Calculated properties

Task: estimate the PBE+D3(BJ) result for a two-dimensional (2D) nanosheet of Ga₃TeSe₂ (Cm) (1-layer-thick film).
Answer: electron affinity χ 3.83 eV

Q: What does DFT-PBE give for B(C) (next to 4 V and 2 Zr) in zirconium vanadium carbide (ZrVC₂) (P4/mmm) (sublattice concentration 1/16) (remark: doubtful: it includes the strain energy of another functional's geometry)?
A: The substitution energy E_sub is -0.07 eV.

Task: estimate the DFT-HSE06 result for yttrium scandium aluminum nitride (YSc₃Al₂N₆) (C2) (remark: doubtful: it includes the strain energy of another functional's geometry).
Answer: mixing energy relative to Sc₂AlN₃ and Y₂AlN₃ in the Immm structure 26.87 meV atom⁻¹

Q: What does PBE+D3(BJ) give for a sheet of HfSnS2Se2 (Pm) (1 layer) (remark: doubtful)?
A: The WF is 5.80 eV.